Computed values

1. 4H-SiC, As_{Si}-O_{i} pair, polytype 4H, total charge Q = -1, local symmetry Cs: r²SCAN mean separation of the defect's oxygen atom from 3 neighbouring silicon atoms 1.731 angstrom, net integrated spin magnetization 0 Bohr magnetons